DFT results

Q: What does PBE give for the Zn2SeTe(100) surface (Pmn2_1) (film thickness 6.2 Å)?
A: The conduction band minimum below the vacuum level is 3.28 eV.